Task: estimate the r²SCAN+rVV10 result for the reaction AsH3(g) + CH3* → AsH2* + CH4(g) (exchange with a surface group; the molecule's H atom bonds to the surface group's C atom, and the rest of the molecule stays on the surface) at a surface Al atom on otherwise uncovered (110) surface of AlAs (a neighbouring As bears H, 1.36 nm² cell) (remark: not checked against measurements; the barrier may be largely the molecule's release from another site).
Answer: activation barrier (from the adsorbed state) 1.68 eV, transition-state energy (relative to the separated reactants) 0.76 eV and reverse barrier (from the adsorbed products) 1.47 eV

Q: What does rev-vdW-DF2//r²SCAN+rVV10 give for the reaction Mo(PhEt)2 → Mo(PhEt)* + PhEt* (Mo(PhEt)2 = bis(ethylbenzene)molybdenum) at a full inhibitor layer of pyridine (bound by pyridine → C5H4N* + ½ H2; 4.5 per nm²), less one molecule per cell, on TiN (100), bare (1.78 nm² cell) (remark: not checked against measurements; from a constrained structure, not a true saddle)?
A: The activation barrier (from the adsorbed state) is 5.39 eV.

Q: What does rev-vdW-DF2//r²SCAN+rVV10 give for the reaction Mo(CO)6 → MoC6O6* (in which the surface's Si-N bond parts) on amorphous Si3N4 with 4.3 F and 4.3 NH per nm² (1.16 nm² cell) (remark: r2SCAN+rVV10 missed its lab check on barriers; its edge-sharing tetrahedra may be unusually reactive; one patch of a glass that a learned potential made; the slab has a lower form)?
A: The activation barrier (from the adsorbed state) is 1.97 eV and the transition-state energy (relative to the separated reactants) is 1.48 eV.

Task: estimate the ωB97M-V//r²SCAN+rVV10 result for the reaction O-H* + Hf(MeCp)2Me(OMe) → O-Hf(MeCp)2Me* + MeOH (first ligand exchange) on α-cristobalite SiO2(101) with 4.9 single Si-OH groups per nm² (1.63 nm² cell) (remark: r2SCAN+rVV10 missed its lab check on barriers).
Answer: activation barrier (from the adsorbed state) 0.45 eV, transition-state energy (relative to the separated reactants) -0.73 eV, reverse barrier (from the adsorbed products) 0.77 eV and overall barrier (largest rise from any state to a later one, desorption included) 0.69 eV

Task: estimate the rev-vdW-DF2//r²SCAN+rVV10 result for the reaction H* + H* → H2(g) (recombinative desorption) at the two atoms of one dimer (Ge-H and Ge-H) on H-covered Si(001)-2×1, with its top three layers of Ge (2.36 nm² cell) (remark: r2SCAN+rVV10 missed its lab check on barriers; a higher saddle may lie on the way; other bonds change too; the surface rearranged as it relaxed).
Answer: activation barrier 1.97 eV and reverse barrier (from the adsorbed products) 1.07 eV

Q: What does HSE06-D3(BJ)//r²SCAN+rVV10 with a ωB97M-V cluster correction give for the reaction GeH3(g) + H* → GeH4(g) (abstraction by a radical) at a surface Ge atom on H-terminated Ge(111) (1.25 nm² cell) (remark: r2SCAN+rVV10 missed its lab check on barriers)?
A: The activation barrier (from the adsorbed state) is 0.33 eV, the transition-state energy (relative to the separated reactants) is 0.09 eV, the reverse barrier (from the adsorbed products) is 0.86 eV and the overall barrier (largest rise from any state to a later one, desorption included) is 0.33 eV.

Q: What does rev-vdW-DF2//r²SCAN+rVV10 give for the reaction Cl* + B2H6 → H* + B2H5Cl on Si(100) (2×1) reconstructed surface with every dimer atom capped by one Cl (1.18 nm² cell) (remark: r2SCAN+rVV10 missed its lab check on barriers)?
A: The activation barrier (from the adsorbed state) is 1.77 eV and the transition-state energy (relative to the separated reactants) is 1.60 eV.

Task: estimate the r²SCAN+rVV10 result for the etch step F2(g) → F (on 1 O and 1 Ti) + F (on 1 Ti) (F2 breaking its F-F bond) on clean tetragonal SrTiO3(001) with TiO2 as the outermost layer (1.21 nm² cell) (remark: not checked against measurements; no saddle was found).
Answer: activation barrier (from the start of the path) 0.00 eV